First-principles data

Compound & Symmetry & System & Method & Remark & Result \\
\hline
monoclinic InGaZnO$_{4}$ & #10 & pair made of a missing O atom and a Zn-on-Ga antisite defect, Ga and Zn ordered in rows, charge 0, spin 1/2, on the O site with 2 Ga and 2 Zn at a mean 1.99 Å, about Cs symmetry, nucleus: O with 2 Ga at 1.87 to 1.95 Å and 2 Zn at 2.05 to 2.21 Å, 2.21 Å from the atom with the most spin, mean of 2 alike & HSE06 & this charge is never the stable one; the sign means little, as η is near 1 & ¹⁷O C$_{Q}$ 3.31 MHz; electric field gradient asymmetry parameter 0.99 \\
HfZrO4 & Pc & Ga on Hf's site next to W on Hf's site, polar orthorhombic phase, Hf and Zr in alternate (001) planes, charge 0, spin 1/2, about C1 symmetry, nucleus: O with 1 W at 2.04 Å, 2 Zr at 2.15 to 2.33 Å and 1 Hf at 2.31 Å, 2.04 Å from the atom with the most spin & r2SCAN on HSE06 geometries & - & ¹⁷O C$_{Q}$ -2.05 MHz; site spin magnetisation (Voronoi-cell integration) 0.041 electrons \\
monoclinic HfO$_{2}$ & - & pair made of La substituting for Hf and In substituting for Hf, charge -1, spin 1/2, about C1 symmetry, nucleus: O with 1 Hf at 2.06 Å, 1 In at 2.08 Å, 1 O at 2.12 Å and 1 La at 2.35 Å, 2.12 Å from the atom with the most spin & r2SCAN on HSE06 geometries & this charge is never the stable one & ¹⁷O C$_{Q}$ -6.66 MHz; site spin magnetisation (Voronoi-cell integration) 0.447 electrons \\
wurtzite ZnO & - & pair made of Li substituting for Zn and Ag substituting for Zn, charge -1, spin 1/2, about Cs symmetry, nucleus: O with 2 Zn at 1.92 Å, 1 Ag at 2.02 Å and 1 Li at 2.09 Å, 2.02 Å from the atom with the most spin & r2SCAN on HSE06 geometries & - & ¹⁷O C$_{Q}$ -3.91 MHz; site spin magnetisation (Voronoi-cell integration) 0.226 electrons \\
alpha-Al$_{2}$O$_{3}$ & - & pair made of Ga substituting for Al and C substituting for O, charge -1, spin 1/2, about C1 symmetry, nucleus: O with 4 Al at 1.86 to 1.94 Å, 2.87 Å from the atom with the most spin & r2SCAN on HSE06 geometries & - & ¹⁷O C$_{Q}$ 2.14 MHz; site spin magnetisation (Voronoi-cell integration) 0.016 electrons \\
monoclinic ZrO$_{2}$ & #14 & pair made of Sc substituting for Zr and C substituting for O, charge +1, spin 1, on the O site with 3 Zr at a mean 2.09 Å, about C1 symmetry, nucleus: O with 1 Sc at 2.19 Å and 3 Zr at 2.19 to 2.24 Å, 2.68 Å from the atom with the most spin & r2SCAN on HSE06 geometries & - & ¹⁷O C$_{Q}$ -0.67 MHz; site spin magnetisation (Voronoi-cell integration) 0.040 electrons \\
hexagonal La$_{2}$O$_{3}$ & #164 & pair made of Ge substituting for La and F substituting for O, charge -1, spin 1/2, on the O site with 4 La at a mean 2.39 Å, about C1 symmetry, nucleus: O with 1 Ge at 1.99 Å and 5 La at 2.63 to 2.96 Å, 1.99 Å from the atom with the most spin & r2SCAN on HSE06 geometries & this charge is never the stable one & ¹⁷O C$_{Q}$ -3.34 MHz; site spin magnetisation (Voronoi-cell integration) 0.058 electrons \\
cubic Y$_{2}$O$_{3}$ & #206 & pair made of N substituting for O and Hf substituting for Y, charge -1, spin 1/2, on the Y site with 6 O at a mean 2.28 Å, about C1 symmetry, nucleus: O with 4 Y at 2.22 to 2.29 Å, 4.16 Å from the atom with the most spin & r2SCAN on HSE06 geometries & - & ¹⁷O C$_{Q}$ -0.95 MHz; site spin magnetisation (Voronoi-cell integration) 0.065 electrons \\
tetragonal SrTiO$_{3}$ & #140 & Mn substituting for Ti, charge -1, spin 2, about C1 symmetry, nucleus: O with 1 Ti at 1.88 Å, 1 Mn at 1.98 Å and 4 Sr at 2.67 to 2.83 Å, 1.98 Å from the atom with the most spin & r2SCAN on HSE06 geometries & some of the distortion may be the host's own & ¹⁷O C$_{Q}$ -2.23 MHz; site spin magnetisation (Voronoi-cell integration) 0.024 electrons \\
cubic MgO & #225 & Ni substituting for Mg, charge +1, spin 1/2, about D4h symmetry, nucleus: O with 1 Ni at 1.95 Å and 5 Mg at 2.11 to 2.31 Å, 1.95 Å from the atom with the most spin, mean of 4 alike & r2SCAN on HSE06 geometries & - & ¹⁷O C$_{Q}$ -5.67 MHz; site spin magnetisation (Voronoi-cell integration) -0.022 electrons \\
anatase TiO2 & I41/amd & Cr on Ti's site, charge +2, spin 1, about Cs symmetry, nucleus: O with 1 Cr at 1.62 Å and 2 Ti at 2.18 to 2.30 Å, 1.62 Å from the atom with the most spin & r2SCAN on HSE06 geometries & a lower, rearranged state exists; the ground state is unsure & ¹⁷O C$_{Q}$ 1.25 MHz; site spin magnetisation (Voronoi-cell integration) -0.130 electrons \\
β-Ga2O3 & C2/m & Pb on Ga's site, charge 0, spin 1/2, on the Ga site with 6 O at a mean 2.00 Å, about Cs symmetry, nucleus: O with 3 Ga at 1.87 to 2.07 Å and 1 Pb at 2.28 Å, 2.28 Å from the atom with the most spin & r2SCAN on HSE06 geometries & this charge is never the stable one & ¹⁷O C$_{Q}$ -2.53 MHz; site spin magnetisation (Voronoi-cell integration) 0.085 electrons \\
bixbyite In$_{2}$O$_{3}$ & #206 & pair made of Ti substituting for In and N substituting for O, charge +3, spin 1/2, on the In site with 6 O at a mean 2.19 Å, about C1 symmetry, nucleus: O with 1 N at 1.34 Å and 1 Ti at 1.98 Å, 1.34 Å from the atom with the most spin & r2SCAN on HSE06 geometries & - & ¹⁷O C$_{Q}$ -9.39 MHz; site spin magnetisation (Voronoi-cell integration) 0.263 electrons \\
hafnon (HfSiO$_{4}$) & - & Fe substituting for Hf, charge +1, spin 7/2, about C1 symmetry, nucleus: O with 1 Si at 1.69 Å and 1 Fe at 2.12 Å, 2.12 Å from the atom with the most spin & r2SCAN on HSE06 geometries & - & ¹⁷O C$_{Q}$ -8.25 MHz; site spin magnetisation (Voronoi-cell integration) 0.688 electrons \\
argutite (GeO$_{2}$) & - & Au substituting for Ge, charge 0, spin 1/2, about C2h symmetry, nucleus: O with 3 Ge at 1.87 to 1.90 Å, 4.47 Å from the atom with the most spin, mean of 4 alike & r2SCAN on HSE06 geometries & - & ¹⁷O C$_{Q}$ 7.87 MHz; site spin magnetisation (Voronoi-cell integration) 0.009 electrons \\
tetragonal ZrSiO$_{4}$ & #141 & oxygen divacancy, charge -3, spin 1/2, about C1 symmetry, nucleus: O with 1 Si at 1.70 Å and 2 Zr at 2.10 to 2.20 Å, 3.8 Å from the atom with the most spin & PBEsol on HSE06 geometries & the sign means little, as η is near 1 & ¹⁷O C$_{Q}$ -2.26 MHz \\